First-principles data

Task: estimate the PBEsol result for Hf$_3$PdCu$_2$Zn$_3$ (No. 189).
Answer: average volume per atom 16 Å3/atom